First-principles data

With HISS, we obtain for Co3Fe2Pt [#156] a magnetic moment of 2.11 μB/atom.